{"formula": "a free-standing (-111) film of 6 cation layers cut from monoclinic (P21/c) Hf0.5Zr0.5O2", "case": "Hf and Zr in alternate planes, bare, doped with 1 N for O and 1 F for O per 44 Å² cell, dopants in the middle layers", "xc": "r2SCAN+rVV10", "remark": "not checked against measurements", "average number of cation neighbors of F": 3, "average nearest-neighbor bond length of F [Å]": 2.200, "average Bader effective charge of F [e]": -0.80, "average number of cation neighbors of N": 4, "average nearest-neighbor bond length of N [Å]": 2.110, "average Bader effective charge of N [e]": -1.68}